{"compound": "gaseous GaMe3(py)", "system": "name: trimethyl(pyridine)gallium", "method": "G0W0@ωB97X-D3(BJ)//ωB97X-D3(BJ)", "remark": "not checked against measurements", "binding energy of occupied level 20, counted from the highest, with levels of like energy grouped [eV]": 25.0, "binding energy of occupied level 21, counted from the highest, with levels of like energy grouped [eV]": 26.0, "binding energy of occupied level 22, counted from the highest, with levels of like energy grouped [eV]": 30.0}
{"compound": "gaseous ZnMe(NiPr2)", "system": "name: (diisopropylamido)(methyl)zinc", "method": "G0W0@ωB97X-D3(BJ)//ωB97X-D3(BJ)", "remark": "not checked against measurements", "binding energy of occupied level 20, counted from the highest, with levels of like energy grouped [eV]": 19.3, "binding energy of occupied level 21, counted from the highest, with levels of like energy grouped [eV]": 21.6, "binding energy of occupied level 22, counted from the highest, with levels of like energy grouped [eV]": 22.2, "binding energy of occupied level 23, counted from the highest, with levels of like energy grouped [eV]": 22.8, "binding energy of occupied level 24, counted from the highest, with levels of like energy grouped [eV]": 24.8, "binding energy of occupied level 25, counted from the highest, with levels of like energy grouped [eV]": 27.1}